Computed values

orthorhombic SrRu₂B₂ in Fddd by GGA-PBE → volume per atom 15.4 Å³/atom
triclinic YTaSiO₆ in P1̄ by GGA-PBE → volume per atom 12.4 Å³/atom
orthorhombic ZrPdGe in Pnma by r²SCAN → E_form -0.95 eV/atom
CsYTe4 in P4/nbm by r2SCAN+rVV10 → K0 31 GPa
MnP-type RuP by r²SCAN → E_form -0.63 eV/atom
monoclinic KNiSn₂O₆ in C2/m by r²SCAN → E_form -1.63 eV/atom
cubic PbMg₂F₆ in Fm3̄m by HSE → calculated Eg (direct) 6.76 eV, D_calc 5.05 g/cc, decomposition energy ΔEd (compound minus competing phases) 58 meV per atom
rhombohedral HfNi₃ in R3̄m by r²SCAN → K0 201 GPa
cubic Rb₂Ba₂Te₃ in I2₁3 by r²SCAN → electronic part of the relative permittivity (εel) 4.97
CsCoO2 in Fd-3m by r2SCAN+rVV10 → D_calc 5.10 g/cc, decomposition energy ΔEd (compound minus competing phases) 59 meV per atom, cohesive energy (E_coh) 4.30 eV/atom
monoclinic Na₂GeIrO₆ in P2₁/c by r²SCAN → E_form -1.37 eV/atom
tetragonal CrNi₆Si in P4/mmm by r²SCAN → net magnetization 0.00 μ_B/atom
rhombohedral CaIn₂Se₄ in R3̄m by HSE → volume per atom 30.7 Å³/atom
LiGaSi2N4 in Pc by HSE → volume per atom 9.9 Å³/atom
W3Te2S15 in P1 by r2SCAN+rVV10 → D_calc 4.30 g/cc, decomposition energy ΔEd (compound minus competing phases) 58 meV per atom, cohesive energy (E_coh) 4.17 eV/atom
cubic Hf₃Pd₄Sn₄ in P4̄3m by r²SCAN → E_form -0.48 eV/atom
cubic PaNiIn in F4̄3m by r²SCAN → E_form -0.31 eV/atom
rhombohedral Li₄BeN₂ in R3̄m by GGA-PBE → D_calc 1.63 g/cc, decomposition energy ΔEd (compound minus competing phases) -9 meV per atom, cohesive energy (E_coh) 3.56 eV/atom
Tl2CuNiCl6 in P4/mmm by r²SCAN → calculated band gap Eg 0.00 eV
Sr2ZrCl8 in P-1 by r2SCAN+rVV10 → net magnetization 0.00 μ_B/atom
monoclinic K₂Tl₂Al₃F₁₃ in P2₁/m by r2SCAN+rVV10 → calculated Eg (direct) 4.92 eV
monoclinic CoMnSe₂ in Cm by r2SCAN+rVV10 → E_form -0.54 eV/atom
tetragonal Rh₂TiAl in I4/mmm, pair: Al Ti by PET-MAD scaled to r2SCAN, in a cluster expansion on structures that the potential relaxed and DFT didn't → order–disorder Tc (MLIP cluster expansion, rescaled to DFT) 3140 K, complete disordering temperature (MLIP-based cluster expansion, scaled to DFT) 3420 K, antisite fraction at 1000 K (MLIP cluster expansion scaled to DFT) 0.0 %, ordering energy from an MLIP-based cluster expansion, scaled to DFT 90 meV per atom
tetragonal H₄P₄O₁₂ in I4̄ by r²SCAN → E_form -1.86 eV/atom; vs experiment: HPO3 (phase not stated): formation enthalpy = -955 kJ/mol, or -1.98 eV/atom (298 K, relative to white phosphorus)
K3P in P63/mmc by HSE → E_form -0.24 eV/atom
rhombohedral Mn₃WO₆ in R3 by r2SCAN+U → E_form -2.13 eV/atom
cubic Cs₂PbHgF₆ in Fm3̄m by r2SCANh → E_form -2.46 eV/atom
tetragonal KMn₂Zn₂As₃ in P4mm by r²SCAN → volume per atom 21.9 Å³/atom
LaFeIrO6 in P312 by r2SCAN+U → E_form -1.93 eV/atom
tetragonal Li₂PbGeS₄ in I4̄2m by DD-r2SCANH with spin-orbit coupling → DD-r²SCANH direct–fundamental gap difference Eg,dir − Eg 0.06 eV
tetragonal LiTaMoO₆ in P4̄2₁m by r²SCAN → D_calc 6.26 g/cc, decomposition energy ΔEd (compound minus competing phases) 0 meV per atom, cohesive energy (E_coh) 6.15 eV/atom
hexagonal TlCu₃S₂ in P6₃/mmc, element: Tl by r2SCAN, harmonic → RMS displacement of Tl along one axis at 298 K (r2SCAN) 0.229 Å